Simulation summary

α-alumina, (Ga_Al + C_O) complex, charge 0, spin 1, about C1 symmetry, nucleus: Al with 5 O at 1.82 to 2.05 Å and 1 C at 2.13 Å, 2.13 Å from the atom with the most spin | DFT-HSE06 | ²⁷Al nuclear quadrupole coupling constant (NQCC) 3.38 MHz | quadrupolar asymmetry parameter η_Q 0.82 | net unpaired spin inside the atomic Voronoi polyhedron 0.066 electrons | s-projected spin magnetization within the atom's PAW sphere 0.008 electrons | local p-channel spin population (PAW-sphere projection) 0.021 electrons | d-projected spin magnetization within the atom's PAW sphere 0.015 electrons